MAX-phase V2GaC ((0001) in-plane biaxial strain of +2%, no out-of-plane cell relaxation) was studied in DFT (PBEsol), where its density of states within about 0.2 eV of the Fermi level equals 0.571 states/eV per atom, its energy relative to the unstrained cell equals 12.18 meV/atom and its mean in-plane stress, positive in tension equals 8.138 GPa.
Within DFT (r2SCAN), Zr2Te in P6_3/mmc (using the Ti2Te cell parameters) is found to have a density of states within about 0.2 eV of the Fermi level of 0.342 states/eV per atom, a shear modulus (Hill average) of 51.58 GPa, a Young's modulus (Hill average) of 141.9 GPa, an elastic constant C11 of 215.0 GPa, an elastic constant C12 of 157.8 GPa and an elastic constant C13 of 170.4 GPa.
YAgAl in P-6m2 was studied in DFT (r2SCAN), where its density of states within about 0.2 eV of the Fermi level equals 0.425 states/eV per atom, its shear modulus (Hill average) equals 45.20 GPa, its Young's modulus (Hill average) equals 113.8 GPa, its energy relative to the Imm2 structure equals 20.28 meV/atom, its Poisson's ratio (Hill average) equals 0.259 and its longitudinal speed of sound in a polycrystal equals 4.924 km/s.
Mn6Ga2C in Fm-3m was studied in optPBE-vdW, where its density of states within about 0.2 eV of the Fermi level equals 0.615 states/eV per atom, its spin polarisation near the Fermi level equals 16.07 % and its largest spin moment on one atom equals 1.976 μB.
Within TM, YSi2 in I41/amd (on the lattice of USi2) is found to have a density of states within about 0.2 eV of the Fermi level of 0.424 states/eV per atom.
Within DFT (r2SCAN), Nb3Pb2 in P4/mbm is found to have a density of states within about 0.2 eV of the Fermi level of 0.684 states/eV per atom.
L21 TiCu2Al (ε_biax = -1.2% in the (111) plane) was studied in TM, where its density of states within about 0.2 eV of the Fermi level equals 0.411 states/eV per atom and its mean Fermi velocity equals 5.101 10⁵ m/s.
Within TM, ZrRuZn5 in P4/mmm is found to have a density of states within about 0.2 eV of the Fermi level of 0.648 states/eV per atom.
Pb2Se3 in R-3c (-1% biaxial strain in the (0001) plane) was studied in hybrid DFT (HSE06), where its density of states within about 0.2 eV of the Fermi level equals 0.645 states/eV per atom.
fcc iridium (shear strain of +1.5% between the [110] and [001] directions) was studied in SCAN, where its density of states within about 0.2 eV of the Fermi level equals 0.770 states/eV per atom, its mean Fermi velocity equals 8.978 10⁵ m/s, its energy relative to the unstrained cell equals 3.037 meV/atom and its shear stress equals 4.680 GPa.
Within hybrid DFT (HSE06), TaAsS in Immm is found to have a density of states within about 0.2 eV of the Fermi level of 0.320 states/eV per atom.
Nb3Ru4Sn in R-3m was studied in vdW-DF3-opt2 (remark: doubtful: the average over energy may be far from the value at the Fermi level itself, and can even change the other way), where its density of states within about 0.2 eV of the Fermi level equals 1.260 states/eV per atom.
Sc2Te2Se in Immm was studied in DFT (PBEsol), where its density of states within about 0.2 eV of the Fermi level equals 0.094 states/eV per atom, its shear modulus (Hill average) equals 28.04 GPa, its Young's modulus (Hill average) equals 69.51 GPa, its Poisson's ratio (Hill average) equals 0.239, its longitudinal speed of sound in a polycrystal equals 3.922 km/s and its transverse speed of sound in a polycrystal equals 2.296 km/s.
ScPtCuAl in F-43m was studied in HLE17, where its density of states within about 0.2 eV of the Fermi level equals 0.589 states/eV per atom and its mean Fermi velocity equals 4.729 10⁵ m/s.
Within WC, TiAgAl3 in P3m1 (at 20 GPa) is found to have a density of states within about 0.2 eV of the Fermi level of 0.563 states/eV per atom.
Ta2Ge in I4/mcm was studied in hybrid DFT (HSE06), where its density of states within about 0.2 eV of the Fermi level equals 0.434 states/eV per atom.